Within r2SCAN+rVV10, the reaction Si-H + H2 → Si-H + H2 of one molecule with one Si-H bond in hydrogenated amorphous silicon (a-Si:H) containing 10% hydrogen (H₁₂Si₁₀₈ supercell) (at one 1.5 Å bond picked as typical, with the attacked Si bonded to H at 1.50, Si at 2.38, Si at 2.39 and Si at 2.41 Å, and the leaving H to 1 Si, in the product) (remark: a learned potential made the glass) is found to have a distance from the attacked Si to the molecule's attacking H of 1.50 Å.
Within scalar-relativistic CCSD(T), the isolated neutral Ne–Cu diatomic system (zero of energy at infinitely separated atoms, lowest electronic state obtained) (remark: not checked against measurements) is found to have an interaction energy (0.15 Å apart) of 9822.8 eV, an interaction energy (0.2 Å apart) of 5586.2 eV, an interaction energy (0.25 Å apart) of 3527.1 eV, an interaction energy (0.3 Å apart) of 2373.0 eV, an interaction energy (0.35 Å apart) of 1593.0 eV and an interaction energy (0.4 Å apart) of 1093.9 eV.
The reaction N-H* + Ru(PhEt)(Et-chd) → N-Ru(PhEt)(Et-chd·H)* (Ru(PhEt)(Et-chd) = (1-ethyl-1,4-cyclohexadiene)(ethylbenzene)ruthenium) on amorphous Si₃N₄ film surface with NH₂ and NH site densities of 4.3 and 4.3 nm⁻², respectively (1.16 nm² surface unit cell) was studied in r2SCAN+rVV10 (remark: this method missed its lab check on barriers; a lower path may exist; crowded by its periodic images; its edge-sharing tetrahedra may be unusually reactive; one patch of a glass that a learned potential made; the slab has a lower form), where its activation barrier (from the adsorbed state) equals 1.81 eV.
Within B2GP-PLYP-D3(BJ)//ωB97X-D3(BJ), gaseous ScOF (name: fluorooxoscandium) (remark: not checked against measurements) is found to have a vertical ionization energy of 10.23 eV, an adiabatic ionization energy of 9.50 eV, a vertical electron affinity of 1.14 eV, an adiabatic electron affinity of 1.25 eV and an anion vertical detachment energy of 1.26 eV.
Al on Si's site next to C on Si's site in alpha-quartz SiO2 (P3221) (charge +1, spin 1, about C1 symmetry, nucleus: Al with 4 O at 1.68 to 1.81 Å, part of the defect, 3.56 Å from the atom with the most spin) was studied in r2SCAN on HSE06 geometries (remark: the isotropic part lacks core polarization), where its isotropic ²⁷Al hyperfine coupling a equals -13.7 MHz and its axial ²⁷Al hyperfine coupling b (A∥ = a + 2b) equals -0.24 MHz.
The reaction MoOCl4 → MoOCl3* + Cl* at a full inhibitor layer of acetylacetone (enol) (bound by Hacac → C5H7O2* + ½ H2; 3.3 per nm²) on Mo(110) (clean surface) (1.54 nm² surface unit cell) was studied in r2SCAN+rVV10 (remark: an unconfirmed saddle), where its Bader charge of the reacting Cl atom at the transition state equals -0.64 e.
polar orthorhombic ZrO₂ with Sn substituting for 25% of the cations (relaxed lattice parameters and positions (zero stress), one Zr₂₄Sn₈O₆₄ SQS, no configurational averaging) was studied in DFT (r2SCAN), where its mean static permittivity (at fixed strain) equals 26.3, its static permittivity along the long axis a (at fixed strain) equals 18.0, its static permittivity along b (at fixed strain) equals 27.0 and its static permittivity along the polar axis c (at fixed strain) equals 33.8.
Within scalar-relativistic ωB97M-V, the isolated neutral Mo–Pb diatomic system (collision treated classically, repulsive wall only, lowest state found, as a function of relative translational energy) (remark: not checked against measurements) is found to have a momentum-transfer cross section (at 100 eV) of 5.76 Å², a momentum-transfer cross section (at 300 eV) of 3.66 Å², a momentum-transfer cross section (at 1000 eV) of 2.09 Å² and a momentum-transfer cross section (at 3000 eV) of 1.17 Å².
wz-GaN with a cation-site Gd concentration of 25% (relaxed lattice parameters and positions (zero stress), one Ga₃₆Gd₁₂N₄₈ SQS, no configurational averaging) was studied in r2SCAN+rVV10, where its mean Bader charge of Ga equals 1.62 e, its mean Bader charge of Gd equals 1.89 e and its mean Bader charge of N equals -1.69 e.
Within HSE06 ΔSCF on r2SCAN+rVV10 geometries, a B atom (bonded to 3 F, and to O of the surface) of intact adsorbed BF3 on hydroxylated monoclinic HfO2(-111), with 2.3 terminal OH and 2.3 bridging OH per nm² (coverage 0.76 per nm²) (remark: its lab check passed, but had no case like this) is found to have a core-level B 1s binding energy (from the vacuum level of the adsorbate-free surface, calibrated to one measured line) of 199.44 eV.
The initial uptake of tricarbonyl(1,3-cyclohexadiene)ruthenium after the inhibitor acetylacetone (enol) (100 Pa; a layer with a one-molecule gap in each cell wherever it stays) on clean Ru(0001) compared with amorphous SiO₂ with an OH density of 4.1 nm⁻² (under 10 Pa of precursor) was studied in transition-state theory on optB88-vdW//r2SCAN+rVV10 (no better than guessing on published processes) (remark: r2SCAN+rVV10 missed its lab check on sticking probabilities; first steps on ideal surfaces, not a film's selectivity; one patch of a glass that a learned potential made; the limits are for a further step that takes 1 s or no time; the slab has a lower form; this approach missed its lab check on selectivity; uptake on Ru(0001) may be too high; uptake on SiO2 may be too low), where its lower limit of log10 of the uptake rate on Ru(0001) over that on SiO2 (150 °C) equals 1.5, its lower limit of log10 of the uptake rate on Ru(0001) over that on SiO2 (250 °C) equals 2.3, its lower limit of log10 of the uptake rate on Ru(0001) over that on SiO2 (350 °C) equals 2.8, its upper limit of log10 of the uptake rate on Ru(0001) over that on SiO2 (150 °C) equals 10.0, its upper limit of log10 of the uptake rate on Ru(0001) over that on SiO2 (250 °C) equals 10.7 and its upper limit of log10 of the uptake rate on Ru(0001) over that on SiO2 (350 °C) equals 9.7.
the surface reaction MoO(OH)Cl₂(ads) → MoO₂Cl₂(ads) + H(ads) on the Mo/N-terminated (001) plane of β-Mo₂N was studied in harmonic transition-state theory on RPBE//rev-vdW-DF2, where its log10 of the forward rate constant in s⁻¹ (200 °C) equals 2.8, its log10 of the forward rate constant in s⁻¹ (300 °C) equals 4.5, its log10 of the forward rate constant in s⁻¹ (400 °C) equals 5.7 and its log10 of the backward rate constant in s⁻¹ (300 °C, per site at unit coverages) equals -1.8.